First-principles data

r2SCAN meta-GGA predicts that a Si vacancy near the interface of nitrided SiO2 on the polar faces of 4H-SiC (3.2 Å deep on the 4H-SiC side of interface 1, nitrided SiO2/Si-face 4H-SiC(0001)) (remark: one site in one model; the defect moves or rebonds away from this site; its rebonding leaves an atom further out short of a bond; a broken-symmetry spin state; the same calculation in HSE06 missed its lab check) has a trap energy ET − EV for the +1/0 transition, with EV of 4H-SiC of 1.41 eV. HSE06 hybrid DFT predicts that an interstitial C atom close to the interface between Al2O3 and 4H-SiC(0001) (1.7 Å into the 4H-SiC from interface 2, the C face, (000-1), of 4H-SiC against Al2O3, bonded to 2 C at charge +2, bonded to 2 C + 1 Si at charge -2) (remark: one site in one model; includes a wider rearrangement of the stack; the defect moves or rebonds away from this site; not converged with the cell's size; this method missed its lab check) has a trap energy ET − EV for the +2/0 transition, with EV of 4H-SiC of 1.11 eV, an ε(+2/0) relative to the conduction band minimum of 4H-SiC, measured downward of 2.02 eV, a thermodynamic charge-state transition energy (+2/0) measured from the valence band top of amorphous Al2O3 of 3.59 eV, a trap depth below the conduction band of amorphous Al2O3, +2/0 transition of 1.84 eV, a trap energy ET − EV for the 0/-1 transition, with EV of 4H-SiC of 1.66 eV and an ε(0/-1) relative to the conduction band minimum of 4H-SiC, measured downward of 1.47 eV.